DFT results

3R-molybdenum disulfide [R3m], +0.75% equibiaxial strain in (0001) by GW (G0W0 from PBE) => theoretical minimum direct band gap 2.202 eV
ReSSe [P6₃mc], pressure: 1 GPa by r2SCAN (remark: doubtful: the k-mesh, or the interpolation on it, may be too coarse) => average DOS within approximately ±0.2 eV of the Fermi level 0.685 states/eV per atom
Ni₆ScC₂Te₂ [Pm] by PBEsol => heat of formation -0.1 eV per atom
SnGe₆Si₃ [Cm] by r²SCAN+rVV10 => direction-averaged hole mass m_h (harmonic mean) 0.111 m₀